Simulation summary

DD-PBE0 on HSE06 geometries predicts that Pt on Hf's site in HfZrO4 in Pc (polar orthorhombic phase, Hf and Zr in alternate (001) planes, charge -1, spin 1/2, about C1 symmetry, nucleus: Hf with 7 O at 2.06 to 2.25 Å, 3.57 Å from the atom with the most spin) (remark: hardly checked against measurements for such a metal; the isotropic part lacks core polarization) has a ¹⁷⁷Hf Fermi contact hyperfine interaction of -1.65 MHz and a ¹⁷⁷Hf anisotropic hyperfine parameter b (A∥ = a + 2b) of 0.33 MHz.
DD-PBE0 on HSE06 geometries predicts that an Y_Hf center in HfO2 in #29 (charge +1, spin 1, about C1 symmetry, nucleus: Hf with 7 O at 2.05 to 2.21 Å, 4.2 Å from the atom with the most spin) (remark: a lower, rearranged state exists; the defect's images may have set the spin's place; the electron may be partly the host's own; the isotropic part lacks core polarization) has a ¹⁷⁷Hf Fermi contact hyperfine interaction of -10.9 MHz and a ¹⁷⁷Hf anisotropic hyperfine parameter b (A∥ = a + 2b) of 0.34 MHz.